r2SCAN+rVV10 gives La2AlSb4 (P-4m2) a worst-axis resistivity scaling figure of merit ρ_0 × λ of 171 ×10⁻¹⁶ Ω m². DFT-r2SCAN gives BiPtTeO6 (P-31c) a worst-axis resistivity scaling figure of merit ρ_0 × λ of 37.3 ×10⁻¹⁶ Ω m². DFT-r2SCAN predicts that V4FeRh (P4/mmm) has a worst-axis resistivity scaling figure of merit ρ_0 × λ of 22.9 ×10⁻¹⁶ Ω m² and a degree of spin polarization of the current of 7 %. DFT-r2SCAN predicts that Ca3Ag2In (P4/mmm) has a worst-axis resistivity scaling figure of merit ρ_0 × λ of 22.9 ×10⁻¹⁶ Ω m². DFT-r2SCAN predicts that CuAg2Zn4 (C2/m) has a worst-axis resistivity scaling figure of merit ρ_0 × λ of 13.9 ×10⁻¹⁶ Ω m². DFT-r2SCAN predicts that La2GaSn (P21/m) has a worst-axis resistivity scaling figure of merit ρ_0 × λ of 73.2 ×10⁻¹⁶ Ω m² and a degree of spin polarization of the current of 71 %. DFT-r2SCAN gives NiRh (C2) a worst-axis resistivity scaling figure of merit ρ_0 × λ of 11.4 ×10⁻¹⁶ Ω m² and a degree of spin polarization of the current of -13 %. DFT-r2SCAN gives ScTiSnC (P-3m1) a worst-axis resistivity scaling figure of merit ρ_0 × λ of 43.7 ×10⁻¹⁶ Ω m².